1. intermetallic Ta2WSn (P4_2/mmc), (110) surface: r2SCAN surface energy 2.30 J/m2
2. intermetallic Y2Co15Ga2 (R-3m), (01-11) surface: r2SCAN surface energy 2.03 J/m2
3. intermetallic SrPdGa3 (Cmcm), (131) surface: r2SCAN surface energy 0.98 J/m2
4. Mo8ClF47 (I4mm), (110) surface: r2SCAN+rVV10 surface energy 0.05 J/m2